| Formula | Case | Method | Remark | Infrared intensity per cell for polarization perpendicular to the surface [km/mol] |
|---|---|---|---|---|
| SiO2(101) (α-cristobalite, 4.9 single silanols/nm²) | band of the Si-O stretch of OH bonded to Si (mixed with the bend of OH bonded to Si; motion of the slab's own bonds; 6 modes per cell) at the reacting site before the step Mo(CO)6 → Mo(CO)5* + CO, supercell cross-section 1.6 nm² | DFT-PBEsol | not checked against measurements | 380 |